Calculated properties

At the MACE-MPA-0 (machine-learned potential) level, ZrRuCoAl (No. 216) (remark: without LO-TO splitting) shows a top optical phonon of 296 cm⁻¹.